Simulation summary

Calculations on MgCa$_8$Sr$_2$ in P4/mmm with DFT (r2SCAN) yield a resistivity times mean free path along worst axis of 24.9 ×10⁻¹⁶ Ω m² and a spin polarisation of current of -7 %.

Calculations on Sn$_4$Ca$_3$Ba$_2$ in P2$_1$/c with DFT (r2SCAN) yield a resistivity times mean free path along worst axis of 70.1 ×10⁻¹⁶ Ω m².

With DFT (r2SCAN), we obtain for Cu$_2$Ni in Cm a resistivity times mean free path along worst axis of 10.9 ×10⁻¹⁶ Ω m² and a spin polarisation of current of 28 %.

With DFT (r2SCAN), we obtain for ZnPdSr$_4$ in C2/c a resistivity times mean free path along worst axis of 53.9 ×10⁻¹⁶ Ω m² and a spin polarisation of current of -17 %.

Calculations on Sn$_2$ZnCuAs$_4$ in I-4 with r²SCAN+rVV10 yield a resistivity times mean free path along worst axis of 24.6 ×10⁻¹⁶ Ω m².

Calculations on BiPdMg$_3$ in P2$_1$/m with DFT (r2SCAN) yield a resistivity times mean free path along worst axis of 38.2 ×10⁻¹⁶ Ω m².

Calculations on InAuSrBa in Amm2 with DFT (r2SCAN) yield a resistivity times mean free path along worst axis of 50.3 ×10⁻¹⁶ Ω m².

Calculations on BiPd$_4$La$_2$As$_3$ in P-4m2 with DFT (r2SCAN) yield a resistivity times mean free path along worst axis of 35.8 ×10⁻¹⁶ Ω m².